First-principles data

otherwise H-terminated Si(001)-2×1, band of the B-Cl stretch of Cl bonded to B (mixed with the Si-B stretch of B bonded to two Cl and Si; one mode per cell) at the reacting site after the step BCl3(g) → BCl2* + Cl* (at the two atoms of one dimer (bare Si and bare Si)), cell covering 2.4 square nanometres by DFT-PBEsol (remark: not checked against measurements; the product may have lower forms; rough, from few k-points) -> infrared intensity (per cell, summed over both in-plane directions) 190 km/mol